Calculated properties

* aqueous transformation of the reactants HF and Ga(OH)<sub>2</sub>(NHGaF<sub>2</sub>(H<sub>2</sub>O))(H<sub>2</sub>O) into the products Ga(OH)<sub>2</sub>(NH<sub>2</sub>)(H<sub>2</sub>O) and GaF<sub>3</sub>(H<sub>2</sub>O), un-ionized molecules at 1 M in pure water, without explicit solvation: DLPNO-CCSD(T)/CBS//B3LYP-D4 plus ωB97M-V/SMD solvation (remark: checked against only a few measurements; the continuum hydrates HF too weakly) ΔG<sub>rxn</sub> at 25 °C -33.9 kJ mol⁻¹
* transformation of Si(NH<sub>2</sub>)<sub>3</sub>(OSiH<sub>3</sub>) plus H<sub>2</sub>O<sub>2</sub> into Si(NH<sub>2</sub>)<sub>3</sub>(OOH) plus SiH<sub>3</sub>(OH) under aqueous conditions, un-ionized molecules at 1 M in pure water, without explicit solvation: PBE0-D3(BJ)/SMD//B3LYP-D4 (remark: checked against only a few measurements) ΔG<sub>rxn</sub> at 25 °C 22.3 kJ mol⁻¹